[r2SCAN] La2TeI2 (R-3m): volume per atom = 40.4 Å³/atom